Calculated properties

According to HSE, a neutral Ta vacancy in TaMo4 (I4/mmm) (25-atom cell) has a D(E) averaged from about 0.4 eV below to about 0.4 eV above EF of 0.522 states/eV per atom.
According to N12, neutral interstitial carbon (C_i) in tetragonal Nb5Mo4Al intermetallic (P4/mmm, no. 123) (supercell size: 40 atoms) has a D(E) averaged from about 0.4 eV below to about 0.4 eV above EF of 0.722 states/eV per atom.
At the GGA-PBEsol level, neutral interstitial carbon (C_i) in cubic TaNi4Cu intermetallic (F-43m, no. 216) (supercell size: 24 atoms) shows a D(E) averaged from about 0.4 eV below to about 0.4 eV above EF of 0.689 states/eV per atom.
At the HISS level, monoclinic hafnium bismuth antimonide (Hf2Bi3Sb3) (Cm, no. 8) shows a D(E) averaged from about 0.4 eV below to about 0.4 eV above EF of 0.375 states/eV per atom and a formation energy referenced to the Cmcm phases of HfBi3 and HfSb3 of 11.81 meV per atom.
According to r²SCAN, platinum-site zinc (ZnPt) in monoclinic platinum palladium nickel germanide (PtPdNi2Ge4) (Pm, no. 6) (1 in every 4 substituted) has a D(E) averaged from about 0.4 eV below to about 0.4 eV above EF of 0.324 states/eV per atom.
At the r²SCAN level, titanium-site lead (PbTi) in MAX-phase Ti2AlN (Pb doping level: 6.25%) shows a D(E) averaged from about 0.4 eV below to about 0.4 eV above EF of 0.419 states/eV per atom.
According to HSE, hexagonal barium palladium antimonide (BaPd6Sb4) (P-6m2, no. 187) has a D(E) averaged from about 0.4 eV below to about 0.4 eV above EF of 0.375 states/eV per atom.
At the r²SCAN level, manganese-site zinc (ZnMn) in cubic HfMn4Al intermetallic (F-43m, no. 216) (1 in every 16 substituted) shows a D(E) averaged from about 0.4 eV below to about 0.4 eV above EF of 0.661 states/eV per atom, a spin polarization around the Fermi energy of -18.97 % and a maximum atom-resolved spin moment of 3.491 μB.
At the r²SCAN level, aluminum-site gallium (GaAl) in purple plague (gold dialuminide) (1 in every 16 substituted) shows a D(E) averaged from about 0.4 eV below to about 0.4 eV above EF of 0.284 states/eV per atom.
According to GGA-PBEsol, iridium-site selenium (SeIr) in cubic iridium(IV) oxide (Pa-3, no. 205) (Se doping level: 6.25%) has a D(E) averaged from about 0.4 eV below to about 0.4 eV above EF of 0.567 states/eV per atom.
At the r²SCAN level, the neutral tin vacancy (VSn) in tetragonal platinum tin phosphide (Pt5SnP) (P4/mmm, no. 123) (supercell size: 28 atoms) shows a D(E) averaged from about 0.4 eV below to about 0.4 eV above EF of 0.255 states/eV per atom.
At the r2SCAN+SOC level, a neutral Ta vacancy in TaRh2 (P63/mmc) (36-atom cell) shows a D(E) averaged from about 0.4 eV below to about 0.4 eV above EF of 0.553 states/eV per atom.
At the r²SCAN level, the neutral hafnium vacancy (VHf) (next to 6 Hf, 1 Sc and 5 Zr) in triclinic Sc3Hf4Zr4 intermetallic (P-1, no. 2) (supercell size: 44 atoms) shows a D(E) averaged from about 0.4 eV below to about 0.4 eV above EF of 1.278 states/eV per atom.
According to GGA-PBEsol, monoclinic Y3PdPtCd4 intermetallic (Cm, no. 8) has a D(E) averaged from about 0.4 eV below to about 0.4 eV above EF of 0.466 states/eV per atom and a formation energy referenced to the C2/m phases of Y3Pd2Cd4 and Y3Pt2Cd4 of -0.533 meV per atom.
At the TM level, niobium-site magnesium (MgNb) (11-fold site) in orthorhombic pentaniobium trisilicide (Fmmm, no. 69) (1 in every 20 substituted) shows a D(E) averaged from about 0.4 eV below to about 0.4 eV above EF of 0.392 states/eV per atom.
At the GGA-PBEsol level, silver-site mercury (HgAg) (next to 10 Ag and 2 Al) in monoclinic Ag2Al intermetallic (P2/m, no. 10) (1 in every 16 substituted) shows a D(E) averaged from about 0.4 eV below to about 0.4 eV above EF of 0.257 states/eV per atom.
At the v2-sregTM level, the (10-10) surface of Mg2NiSi (P63/mmc) (7.1 Å film) shows a D(E) averaged from about 0.4 eV below to about 0.4 eV above EF of 0.447 states/eV per atom.
At the GGA-PBEsol level, tetragonal indium gallium aluminum antimonide (InGaAl2Sb4) (P-42m, no. 111) shows a D(E) averaged from about 0.4 eV below to about 0.4 eV above EF of 0.403 states/eV per atom.
According to AM05, neutral antisite aluminum on the zirconium sublattice (AlZr) (15-fold site) in orthorhombic zirconium aluminum sulfide (Zr3AlS) (Cmcm, no. 63) (supercell size: 30 atoms) has a D(E) averaged from about 0.4 eV below to about 0.4 eV above EF of 0.662 states/eV per atom.
At the r²SCAN level, hexagonal W6CoNi3Al6 intermetallic (P-6, no. 174) shows a D(E) averaged from about 0.4 eV below to about 0.4 eV above EF of 0.774 states/eV per atom.
According to MS2, monoclinic LaY5As3P3 (Cm, no. 8) has a D(E) averaged from about 0.4 eV below to about 0.4 eV above EF of 0.099 states/eV per atom.
At the HSE level, the neutral tantalum vacancy (VTa) in cubic TaIr7 intermetallic (Fm-3m, no. 225) (supercell size: 32 atoms) shows a D(E) averaged from about 0.4 eV below to about 0.4 eV above EF of 0.570 states/eV per atom.
According to GGA-PBEsol, aluminum-site nickel (NiAl) (site 1 of 2) in tetragonal AgAl4 intermetallic (I4/m, no. 87) (1 in every 32 substituted) has a D(E) averaged from about 0.4 eV below to about 0.4 eV above EF of 0.344 states/eV per atom.
At the LDA level, the neutral zirconium vacancy (VZr) in trigonal Zr6CN2 (P-31m, no. 162) (supercell size: 27 atoms) shows a D(E) averaged from about 0.4 eV below to about 0.4 eV above EF of 0.850 states/eV per atom.